Calculated properties

Formula	Symmetry	Case	Functional	Remark	Result
Ag4CuZn5	P4/mmm	(110) surface, 4.2 Å film	DFT (PBEsol)	-	vacuum work function 4.5 eV
Zr<sub>3</sub>Zn<sub>3</sub>N	Fd-3m, No. 227	lithium substituting for zinc (Li<sub>Zn</sub>) (6-fold site), 1 in 12	DFT (PBEsol)	-	mean density of states in a window of roughly ±0.4 eV centred on E<sub>F</sub> 0.692 states/eV per atom
HfRuCoAl	F-43m, No. 216	tin substituting for aluminum (Sn<sub>Al</sub>), 1 in 8	LDA (VWN)	-	mean density of states in a window of roughly ±0.4 eV centred on E<sub>F</sub> 0.390 states/eV per atom
(10-10)-oriented rhombohedral barium bismuth oxide surface	-	5.3 Å film	r²SCAN+SOC	-	vacuum work function 4.9 eV
niobium monoarsenide	I4<sub>1</sub>md, No. 109	manganese substituting for arsenic (Mn<sub>As</sub>), 1 in 18	SevenNet-0+D3(BJ) (machine-learned potential)	-	ΔE<sub>sub</sub> 2.7 eV
PdAg<sub>2</sub>	Pnma, No. 62	-	HSE12s	-	mean density of states in a window of roughly ±0.4 eV centred on E<sub>F</sub> 0.246 states/eV per atom
NpOSe	P4/nmm	-	PBEsol+SOC	doubtful	mean density of states in a window of roughly ±0.2 eV centred on E<sub>F</sub> 1.491 states/eV per atom
Co<sub>2</sub>ZrSi<sub>2</sub>	I4/mmm, No. 139	scandium substituting for cobalt (Sc<sub>Co</sub>), 1 in 10	r2SCAN meta-GGA	-	mean density of states in a window of roughly ±0.4 eV centred on E<sub>F</sub> 0.505 states/eV per atom
(1 1 0)-oriented Pd<sub>8</sub>AgGa<sub>2</sub> surface	C2/m, No. 12	3.8 Å film	HSE06 hybrid DFT	-	mean density of states in a window of roughly ±0.2 eV centred on E<sub>F</sub> 0.332 states/eV per atom
(0 1 0)-oriented Hf<sub>2</sub>Nb<sub>2</sub>CN<sub>2</sub> surface	Imm2, No. 44	11.2 Å film	DFT (PBEsol)	-	theoretical band gap 0.0 eV
Nb<sub>4</sub>VC<sub>5</sub>	C2/m, No. 12	-	r2SCAN meta-GGA	-	unit cell dimension a 10.39 Å; b-axis lattice constant 3.129 Å; unit cell dimension c 7.667 Å; crystallographic density D<sub>x</sub> 7.385 g/cm3; mean NN distance 2.171 Å; conventional unit-cell parameter β 119.5 °
Cs3TaO4	I-42m	(100) surface, 9.2 Å film	DFT (PBEsol)	-	surface energy σ 0.3 J m⁻²